Computed values

CaCO, (100) film, about 9 Å thick, with Si for the outermost C | DFT-PBEsol | calculated band-gap energy: 0.00 eV